Calculated properties

When MgFe5V6O24 (P1) is calculated with r2SCAN+U, the V/N is 13.0 Å^3/atom.
When Ba3Mg2Cu2P4 (P-3m1) is calculated with hybrid DFT (HSE06), the V/N is 24.2 Å^3/atom.